With r2SCAN+rVV10, we obtain for the reaction SiCl4(g) + H* → SiCl3* + HCl(g) (exchange with a surface group; the two bonds swap partners) at a surface Ge atom on H-passivated Ge(110) (1.36 nm² supercell) a Si-Ge bond length of the newly formed bond in the product of 2.39 angstrom. With r2SCAN+rVV10, we obtain for the reaction Ge-H* + SiH4 → Ge-SiH3* + H2 on Si0.5Ge0.5(100)(2×1) at 1 ML H coverage (one H on each dimer atom) (surface cell area 1.22 nm²) (remark: one random arrangement of the alloy) a length of the new Si-Ge bond in the product of 2.37 angstrom.